Computed values

We ran detailed balance with unit sticking on r2SCAN+rVV10//rev-vdW-DF2 on CH3I/Ru(0001) (remark: the same calculation in rev-vdW-DF2 missed its lab check on binding energies) and found that its log10 of the desorption rate constant in s⁻¹ (200 °C) is -0.1, its log10 of the desorption rate constant in s⁻¹ (300 °C) is 2.5 and its log10 of the desorption rate constant in s⁻¹ (400 °C) is 4.3.

We ran detailed balance with unit sticking on r2SCAN+rVV10//rev-vdW-DF2 on CoCl2/CoSi2(110) with mixed Co/Si termination (remark: the same calculation in rev-vdW-DF2 missed its lab check on binding energies) and found that its log10 of the desorption rate constant in s⁻¹ (200 °C) is -12.7, its log10 of the desorption rate constant in s⁻¹ (300 °C) is -7.4 and its log10 of the desorption rate constant in s⁻¹ (400 °C) is -3.7.